First-principles data

crystal, symmetry, case, theory, remark, result
PtAu₂, "P3̄m1, no. 164", face: (0 0 1), r2SCAN, -, mean surface energy of the equilibrium shape 1.11 J/m²; flatness of the equilibrium shape 1.11; elongation of the equilibrium shape 1; sphericity of the equilibrium shape 0.92; formation energy of a 5 nm particle 0.164 eV per atom; share of the equilibrium shape on {0001} 23 %
RbBa₄Nb₁₁O₂₂, "P4/mmm, no. 123", -, r2SCAN, -, mean surface energy of the equilibrium shape 0.34 J/m²; share of the equilibrium shape on its main form of face 80 %; flatness of the equilibrium shape 7.96; elongation of the equilibrium shape 1; formation energy of a 5 nm particle -2.721 eV per atom
Cu₂HgSnTe₄, "Pnma, no. 62", -, r2SCAN+rVV10, -, mean surface energy of the equilibrium shape 0.34 J/m²; share of the equilibrium shape on its main form of face 38 %; flatness of the equilibrium shape 1.12; elongation of the equilibrium shape 1.1; formation energy of a 5 nm particle -0.048 eV per atom
Ba₂La₅MgGa₁₂, "R3̄m, no. 166", -, r2SCAN+rVV10, with most of the surface rearranged, mean surface energy of the equilibrium shape 0.82 J/m²; share of the equilibrium shape on its main form of face 48 %; flatness of the equilibrium shape 2.03; elongation of the equilibrium shape 1; sphericity of the equilibrium shape 0.84; formation energy of a 5 nm particle -0.491 eV per atom
Gd₃Bi₃Cd₂TeO₁₃, "C2/m, no. 12", -, r2SCAN, -, mean surface energy of the equilibrium shape 0.56 J/m²; share of the equilibrium shape on its main form of face 29 %; flatness of the equilibrium shape 1.73; elongation of the equilibrium shape 1.03; sphericity of the equilibrium shape 0.88; formation energy of a 5 nm particle -1.996 eV per atom
Cs3VTe4, Pnma, -, r2SCAN+rVV10, -, mean surface energy of the equilibrium shape 0.24 J/m²; share of the equilibrium shape on its main form of face 34 %; flatness of the equilibrium shape 1.04; elongation of the equilibrium shape 1.06; sphericity of the equilibrium shape 0.95; formation energy of a 5 nm particle -0.910 eV per atom
KBa₂LaPd₄, "P2₁/m, no. 11", -, r2SCAN, -, mean surface energy of the equilibrium shape 0.36 J/m²; share of the equilibrium shape on its main form of face 53 %; flatness of the equilibrium shape 2.31; elongation of the equilibrium shape 1; sphericity of the equilibrium shape 0.78; formation energy of a 5 nm particle -0.400 eV per atom
CsSc₁₃In₁₂Hf₅Se₃₆, "P2/m, no. 10", -, r2SCAN+rVV10, -, mean surface energy of the equilibrium shape 0.24 J/m²; share of the equilibrium shape on its main form of face 73 %; flatness of the equilibrium shape 4.71
Ba₅Pa₄O₁₅, "P3̄c1, no. 165", -, r2SCAN, -, mean surface energy of the equilibrium shape 0.86 J/m²; share of the equilibrium shape on its main form of face 24 %; flatness of the equilibrium shape 1.27; elongation of the equilibrium shape 1; sphericity of the equilibrium shape 0.93; formation energy of a 5 nm particle -3.480 eV per atom
Ba₇Hf₄O₁₃(O₂)₂, "C2/c, no. 15", -, r2SCAN+rVV10, -, mean surface energy of the equilibrium shape 0.89 J/m²; share of the equilibrium shape on its main form of face 56 %; flatness of the equilibrium shape 2.3; elongation of the equilibrium shape 1.04; sphericity of the equilibrium shape 0.77; formation energy of a 5 nm particle -3.197 eV per atom
Rb₂PbTi₂O₆, "I4/mmm, no. 139", -, r2SCAN, with most of the surface rearranged, mean surface energy of the equilibrium shape 0.21 J/m²; share of the equilibrium shape on its main form of face 50 %; flatness of the equilibrium shape 1.85; elongation of the equilibrium shape 1; sphericity of the equilibrium shape 0.82; formation energy of a 5 nm particle -2.495 eV per atom
Co₂Ga₄O₉, "C2/m, no. 12", -, r2SCAN+U, -, mean surface energy of the equilibrium shape 0.93 J/m²; share of the equilibrium shape on its main form of face 50 %; flatness of the equilibrium shape 2; elongation of the equilibrium shape 1.04; sphericity of the equilibrium shape 0.76; formation energy of a 5 nm particle -1.725 eV per atom
Cs₂HfSe₃, "Cmcm, no. 63", -, r2SCAN+rVV10, -, mean surface energy of the equilibrium shape 0.33 J/m²; share of the equilibrium shape on its main form of face 23 %; flatness of the equilibrium shape 1.21; elongation of the equilibrium shape 1.02; sphericity of the equilibrium shape 0.95; formation energy of a 5 nm particle -1.528 eV per atom
CsCa₂Nb₃O₁₀, "P2₁/c, no. 14", -, r2SCAN, -, mean surface energy of the equilibrium shape 0.49 J/m²; share of the equilibrium shape on its main form of face 62 %; flatness of the equilibrium shape 3.19; elongation of the equilibrium shape 1.01; sphericity of the equilibrium shape 0.71; formation energy of a 5 nm particle -2.987 eV per atom
LiTa₂N₃, "P3₁12, no. 151", -, r2SCAN, -, mean surface energy of the equilibrium shape 1.30 J/m²; share of the equilibrium shape on its main form of face 100 %; flatness of the equilibrium shape 1.01; elongation of the equilibrium shape 1; sphericity of the equilibrium shape 0.81; formation energy of a 5 nm particle -1.187 eV per atom
NaCaMgZrCo₃Si₃, "P4/nmm, no. 129", -, r2SCAN+rVV10, -, mean surface energy of the equilibrium shape 0.64 J/m²; share of the equilibrium shape on its main form of face 75 %; flatness of the equilibrium shape 5.76; elongation of the equilibrium shape 1; sphericity of the equilibrium shape 0.58; formation energy of a 5 nm particle -0.357 eV per atom
Ba₃NiNb₂O₉, "P3̄m1, no. 164", -, r2SCAN, -, mean surface energy of the equilibrium shape 1.04 J/m²; share of the equilibrium shape on its main form of face 49 %; flatness of the equilibrium shape 1.18; elongation of the equilibrium shape 1; sphericity of the equilibrium shape 0.95; formation energy of a 5 nm particle -2.851 eV per atom
Nb₂Fe₃Co₉P₇, "P6̄, no. 174", -, r2SCAN, -, mean surface energy of the equilibrium shape 2.07 J/m²; flatness of the equilibrium shape 1; elongation of the equilibrium shape 1; sphericity of the equilibrium shape 0.95; formation energy of a 5 nm particle -0.421 eV per atom
Sc₄Ge₃Se, "Cmcm, no. 63", -, r2SCAN, -, mean surface energy of the equilibrium shape 0.65 J/m²; share of the equilibrium shape on its main form of face 51 %; flatness of the equilibrium shape 2.32; elongation of the equilibrium shape 1.05; sphericity of the equilibrium shape 0.77; formation energy of a 5 nm particle -1.016 eV per atom
Cs₂In₂Al, "Immm, no. 71", -, r2SCAN+rVV10, with most of the surface rearranged, mean surface energy of the equilibrium shape 0.37 J/m²; share of the equilibrium shape on its main form of face 40 %; flatness of the equilibrium shape 1.07; elongation of the equilibrium shape 1.16; sphericity of the equilibrium shape 0.89; formation energy of a 5 nm particle -0.114 eV per atom
NiAs-type BaO, -, -, PBEsol, -, mean surface energy of the equilibrium shape 0.63 J/m²; share of the equilibrium shape on its main form of face 43 %; flatness of the equilibrium shape 1; elongation of the equilibrium shape 1; sphericity of the equilibrium shape 0.96; formation energy of a 5 nm particle -2.496 eV per atom
Li₂Al₂TiSi₃O₁₂, "P2₁, no. 4", -, r2SCAN, -, mean surface energy of the equilibrium shape 0.37 J/m²; share of the equilibrium shape on its main form of face 83 %; flatness of the equilibrium shape 8.6
Zr₃Si₃TeSe₂, "Pmmn, no. 59", -, r2SCAN+rVV10, -, mean surface energy of the equilibrium shape 0.61 J/m²; share of the equilibrium shape on its main form of face 71 %; flatness of the equilibrium shape 5.17; elongation of the equilibrium shape 1.06; sphericity of the equilibrium shape 0.60; formation energy of a 5 nm particle -0.963 eV per atom
BaGeO₃, "P2₁/c, no. 14", -, r2SCAN, -, mean surface energy of the equilibrium shape 0.55 J/m²; share of the equilibrium shape on its main form of face 41 %; flatness of the equilibrium shape 1.55; elongation of the equilibrium shape 1.04; sphericity of the equilibrium shape 0.84; formation energy of a 5 nm particle -2.395 eV per atom